r2SCAN + Boltzmann transport run on Cr3Si-type Mo3Al (remark: this method missed its lab check) finished: phonon-limited resistivity at 295 K = 21.2 μΩ cm, phonon-limited resistivity at 373 K = 28.0 μΩ cm, phonon-limited resistivity at 673 K = 53.4 μΩ cm
ωB97M-V/SMD//B3LYP-D4 run on the aqueous oxidation of the Si-Si bond of SiF-Si under the dimer of a nine-atom cage cut from Si(100) and capped with H (a cluster model of silicon) by HO2⁻, 3 further explicit waters, etchant at 1 mol/L, multistep oxidation (remark: this method missed its lab check; the change with temperature is unreliable) finished: Gibbs energy barrier at 80 °C (largest rise from the reactants or any minimum reached first) = 30.3 kJ/mol, log10 of the Eyring rate per bond in s⁻¹ (80 °C, 1 mol/L of etchant) = 8.4
ωB97M-V//ωB97X-D3(BJ) run on W(NH2) + O⁺ + 2e⁻ channel in the electron ionization of gas-phase WO(NH2) (remark: not checked against measurements; a ground state's spin is unsure) finished: thermochemical threshold energy at 0 K = 20.97 eV
optB88-vdW//rev-vdW-DF2 run on reaction C2H2* → 2 CH* on Ir(111) precovered with 7.8 CH per nm², surface cell area 1.03 nm² (remark: the same calculation in rev-vdW-DF2 missed its lab check on clean surfaces' barriers; the barrier may be too high, as the path starts above the reactants' lowest state; the clean surface's value is doubtful) finished: energy of the transition state less that on the clean surface, both relative to the gas = 1.40 eV
r2SCAN+rVV10 run on one Zr atom on free-standing 1L 1H-MoS2 with a 21.8°-misoriented 5-7 tilt boundary with S-S bonds (remark: not checked against measurements; leaving the opening costs more) finished: barrier to pass through the sheet from its deepest site = 1.73 eV
RPBE//r2SCAN+rVV10 run on clean (0001) surface of ruthenium, reaction IMe → C5H7N2* + H* (by C-H scission; IMe = 1,3-dimethylimidazol-2-ylidene), 1.01 nm² supercell (remark: r2SCAN+rVV10 missed its lab check on barriers) finished: activation barrier (from the adsorbed state) = 0.21 eV, transition-state energy (relative to the separated reactants) = -0.56 eV
r2SCAN + Boltzmann transport with a constant relaxation time run on niobium trisulphide-HP [P21/m], structure optimized with r2SCAN, axes chosen so that c > a > b (remark: this method missed its lab check on Hall coefficients for a constant mean free path; without dispersion, so weakly bound layers or chains may lie too far apart; a component's sign depends on the scattering that is assumed; so anisotropic that a polycrystal's value can lie far from the mean; numerically unsure, as it hardly conducts in one direction) finished: ordinary weak-field Hall coefficient at 295 K (negative if electron-like) (averaged over directions) = -32.1 ×10⁻¹⁰ m³/C
B2GP-PLYP-D3(BJ)//ωB97X-D3(BJ) run on gaseous IrMeCl, name: chloro(methyl)iridium (remark: not checked against measurements; includes a large, rough spin-orbit shift; a ground state's spin is unsure) finished: adiabatic electron affinity (the anion is rearranged) = 2.70 eV
DFT (PBEsol) run on sphalerite-structure GaN:Lu (33.3 at.% of cations), unstressed, disorder represented by a single Ga32Lu16N48 quasirandom cell (remark: not checked against measurements) finished: lattice constant a = 4.692 Å
harmonic transition-state theory on rev-vdW-DF2 run on reaction Mo((CH3)3CN)2Cl2* + Zn(C2H5)* → Mo((CH3)3CN)2Cl* + Zn(C2H5)Cl* on Mo(110) (remark: this method missed its lab check on barriers; the barrier may be far too high, as the path may not begin at the reactant's lowest pose; only an estimate, as no saddle converged; a reactant or product has no intact minimum) finished: log10 of the forward rate constant in s⁻¹ (200 °C, per site at unit coverages) = 4.8, log10 of the forward rate constant in s⁻¹ (300 °C, per site at unit coverages) = 6.0, log10 of the forward rate constant in s⁻¹ (400 °C, per site at unit coverages) = 6.8
PBEsol on HSE06 geometries run on β-trisilicon tetranitride, Zn at the Si position (ZnSi), charge -1, spin 1/2, about Cs symmetry, nucleus: Si with 4 N at 1.65 to 1.77 Å, 3.5 Å from the atom with the most spin, mean of 2 alike finished: net spin on the atom (in its Voronoi cell) = 0.002 electrons
CCSD(T)//ωB97X-D3(BJ) run on Cl-atom loss on electron ionization of gaseous InCl(NH2) (products: In(NH2)⁺ + Cl + 2 e⁻) (remark: not checked against measurements) finished: thermochemical threshold energy at 0 K = 10.11 eV
transition-state theory with Eckart tunneling on PBE0-D3(BJ)//ωB97X-D3(BJ) run on gas-phase reaction BCl3 + HN(CH3)2 → BCl2N(CH3)2 + HCl (remark: the same calculation in ωB97M-V missed its lab check on rates; overstated, as the saddle lies below the reactants) finished: log10 of the rate constant in cm³ molecule⁻¹ s⁻¹ (100 °C, high-pressure limit) = -12.9, log10 of the rate constant in cm³ molecule⁻¹ s⁻¹ (200 °C, high-pressure limit) = -13.2, log10 of the rate constant in cm³ molecule⁻¹ s⁻¹ (300 °C, high-pressure limit) = -13.4, log10 of the rate constant in cm³ molecule⁻¹ s⁻¹ (400 °C, high-pressure limit) = -13.5
ωB97M-V//ωB97X-D3(BJ) run on the gas-phase dissociation Rh(O2CH)3 → Rh(O2CH)2 + O2CH (remark: not checked against measurements) finished: bond dissociation energy at 0 K = 2.95 eV
rev-vdW-DF2//r2SCAN+rVV10 run on monolayer MoS2, after adsorbing 2.9 F per nm², reaction HF(g) → F(surface) + 1/2 H2(g), 1.40 nm² cell (remark: not checked against measurements; a rebuilt layer, which a real surface needn't reach; its electronic state is in doubt) finished: mean reaction energy (from zero up to this coverage) = 1.44 eV
ωB97M-V//ωB97X-D3(BJ) run on exit-channel complex of the gas-phase NbCl5 + CH3 → NbCl4 + CH3Cl abstraction, doublet state (remark: not checked against measurements) finished: enthalpy at 298 K relative to the separated reactants = -123.8 kJ/mol